First-principles data

Compound; System; Method; Remark; Core-level C 1s binding energy (from the Fermi level, calibrated to one measured line) [eV]
bare Ru(0001) slab; "C atom (in C9H10O3Ru; bonded to 3 C, and to Ru of the surface) of reacted tricarbonyl(2,3-dimethylbutadiene)ruthenium (split into C8H10O2Ru (on Ru) and CO (on Ru)), 0.99 nm⁻² coverage"; PBEsol ΔSCF on r2SCAN+rVV10 geometries; "its lab check passed, but had no case like this; other products may be lower"; 284.53